Simulation summary

Formula & Symmetry & Theory & Elastic constant C11 [GPa] & Elastic constant C12 [GPa] & Elastic constant C13 [GPa] & Elastic constant C22 [GPa] & Elastic constant C23 [GPa] & Elastic constant C33 [GPa] \\
\hline
C20H20Cu5N6O14 & P-1 & r²SCAN+rVV10 & 74.7 & 11.7 & 16.9 & 29.5 & 16.5 & 28.2 \\